DFT results

[HSE06 hybrid DFT] La₃W₂N₆ (space group I4/mmm), Bᵢ×, 33-atom cell, from the pure elements (remark: doubtful: it includes the strain energy of another functional's geometry): defect formation energy = 0.89 eV
[SevenNet-l3i5 (machine-learned potential)] BaAuZnIn (space group R3m), Va_{In}×, 32-atom cell, from the pure elements: defect formation energy = 0.69 eV
[r2SCAN meta-GGA] Sn₄Sb₃Te (space group Cmmm), Va_{Sn}× (next to 5 Sb and 1 Te), 32-atom cell, from the pure elements: defect formation energy = 0.86 eV
[r2SCAN meta-GGA] Cs2TeCl4I2 (space group I4/m), neutral Cl-on-I antisite, 36-atom cell, from the pure elements: defect formation energy = -0.61 eV